Q: What does rev-vdW-DF2 give for the band of the Ge-H stretch of GeH bonded to Ge and two Si (one mode per cell) at the reacting site after the step SiH2Cl2(g) → SiHCl2* + H* (at the two atoms of one dimer (bare Ge and bare Ge)) on clean Si(001)-(2×1) surface (computational cell 2.4 nm² in area) (remark: the product may have lower forms)?
A: The mean bond distance of the stretching bonds is 1.554 Å.

Q: What does r2SCAN+rVV10 give for the band of the Si-O stretch of OH bonded to Si (mixed with the motion of the slab's own bonds; the higher in wavenumber of 2 such; one mode per cell) at the reacting site after the step O-H* + Hf(MeCp)2Me(OMe) → O-Hf(MeCp)2(OMe)* + CH4 on hydroxylated α-cristobalite SiO2(101) (single silanols, 4.9 OH/nm²) (computational cell 1.6 nm² in area) (remark: the product may have lower forms)?
A: The mean bond distance of the stretching bonds is 1.609 Å, the Cartesian IFC between the bonded atoms in the bond direction is 29.1 eV/Å² and the share of the assigned vibration in the band is 52 %.